Simulation summary

VMo3Ga2C2 (P3m1), neutral Mo vacancy (site 2 of 3), 32-atom cell, from the pure elements
functional: N12
remark: doubtful: it includes the strain energy of another functional's geometry
formation energy: 1.9 eV

MgTiZn6 (P4/mmm), neutral Mg-on-Ti antisite, 32-atom cell
functional: r²SCAN
mean outward shift of the defect site's first shell of neighbours: 0.046 Å
largest shift of a host atom: 0.064 Å